Simulation summary

At the r2SCAN level, Al5NiTi (P4/mmm) (remark: metallic, and in good metals electrons carry most of the heat) shows a K/μ of 1.67, a longitudinal wave velocity of 7.57 km s⁻¹, a transverse elastic wave velocity v_t of 4.37 km s⁻¹, a v_m of 4.85 km s⁻¹, a Debye temperature of 583 K and a κ_min of 1.5 W/(m K).

According to r2SCAN, LaMn2C2 (I4/mmm) (remark: metallic, and in good metals electrons carry most of the heat) has a K/μ of 1.92, a longitudinal wave velocity of 5.91 km s⁻¹, a transverse elastic wave velocity v_t of 3.28 km s⁻¹, a v_m of 3.65 km s⁻¹, a Debye temperature of 463 K and a κ_min of 1.3 W/(m K).

According to r2SCAN, TiLaSi3 (P6_3/mmc) has a C11 of 231 GPa, a C12 of 68.9 GPa, a C13 of 41.3 GPa, a C33 of 187 GPa and a C44 of 70.1 GPa.

At the r2SCAN level, ZnCuLa (P-6m2) shows a L* value of 85, an a* coordinate in CIELAB color space of -2, a CIE 1976 b* coordinate of 16 and a CIELAB chroma C* of 16.

At the r2SCAN+rVV10 level, C11H10O5 (P2_1) shows a mean Bader effective charge Q_B of C of 0.38 e, a mean Bader effective charge Q_B of H of 0.19 e and a mean Bader effective charge Q_B of O of -1.22 e.

According to r2SCAN, ZnHf2Ge (P2_1/m) has a real relative permittivity (n² − k²) at 633 nm of 5.8 and an imaginary dielectric function ε_2(633 nm) of 14.

According to r2SCAN with spin–orbit coupling, Nb2FePd (P4/mmm) has a spin magnetization of 0.28 T.

According to r2SCAN, RhV2Nb (P4_2/mmc) has a real relative permittivity (n² − k²) at 633 nm of -11 and an imaginary dielectric function ε_2(633 nm) of 44.